| compound | space group | system | functional | remark | result |
|---|---|---|---|---|---|
| delafossite copper(I) gallium oxide | - | temperature: 300 | PBEsol | - | κ$_{L}$ in the highest-conductivity direction (BTE, PBEsol, 300 K) 38.59 W m⁻¹ K⁻¹; average lattice thermal conductivity of the isotopically pure crystal at 300 K (BTE, PBEsol) 26.98 W m⁻¹ K⁻¹; 4ph share of the total scattering rate of heat-carrying phonons in a PBEsol phonon BTE calculation at 300 K 17.0 %; Λ$_{50}$ (PBEsol phonon BTE, 300 K) 100.8 nm; a-axis lattice thermal conductivity at 300 K (BTE, PBEsol) 20.49 W m⁻¹ K⁻¹; BTE-calculated LTC parallel to the b axis at 300 K using the PBEsol functional 20.49 W m⁻¹ K⁻¹ |
| TbCoSi3 | I4mm | (100) surface, no spin | r2SCAN | - | surface energy σ 1.36 J m-2 |
| SrCu$_{3}$O$_{4}$ (strontium copper oxide) | Cmmm, orthorhombic | - | r²SCAN+U, Reuss's bound at 300 K | - | B$_{Reuss}$ at 300 K at the r2SCAN+U level 66.7 GPa |
| intermetallic ScHf | P-6m2, hexagonal | (11-22) surface | r2SCAN | - | vacuum work function 3.48 eV |
| K$_{3}$Nb$_{3}$O$_{12}$B$_{2}$ | P31m, trigonal | - | at 0 K, r²SCAN | - | largest clamped electro-optic coefficient 35.79 pm/V; maximum clamped EO figure of merit n³r/ε$_{r}$ (ε$_{r}$ in the field direction) 14.50 pm/V; constant-strain EO figure of merit n³r in the most favorable direction 288.1 pm/V |
| Sr$_{6}$CaSnB$_{6}$O$_{18}$ | R-3, rhombohedral | - | r²SCANh | without LO-TO splitting | highest optical phonon frequency at Γ 1364 1/cm |
| intermetallic Y$_{10}$Ga$_{3}$Bi$_{3}$ | P-62m, hexagonal | - | r2SCAN | the magnetic order is undecided | max. atomic moment 0.08 Bohr magnetons; volume magnetization μ$_{0M}$ 0.02 T; spin polarization ratio at the Fermi energy (absolute value) 9 %; E(lowest non-FM order) − E(FM) 1 meV per magnetic atom |
| GaTiO$_{3}$ (gallium titanium oxide) | P-31m, trigonal | - | r2SCAN | - | bulk modulus K 130 GPa |
| CrB-type tungsten monoboride | - | - | r2SCAN | - | ⟨ε$_{2}$^inter⟩ (λ = 800–2500 nm) 32.2; average C$_{abs}$/V of a small sphere in water (λ = 700–1350 nm) 4.0 μm² per μm³; average C$_{abs}$/V of a small sphere in water (λ = 400–700 nm) 13.7 μm² per μm³ |
| Ra8Ga8O19 | C2/m | - | r2SCAN | - | D$_{calc}$ 7.65 g cm⁻³; formation energy with respect to competing phases 153 meV/atom; cohesive energy per atom 4.82 eV per atom |
| VSiO$_{3}$ | C2/c, monoclinic | - | r²SCAN+U | - | net spin moment 0.00 μB per atom |
| NbKOI$_{4}$ | C2, monoclinic | - | HSE06 | - | formation energy -1.27 eV per atom |